compound	space group	method	lattice parameter a [angstrom]	experiment
Tl3VS4	I-43m	revPBE+D3	7.477	a = 7.51 Å
IrSb3	Im-3	vdW-DF3-opt2	9.350	a = 9.253 Å (skutterudite, 298 K)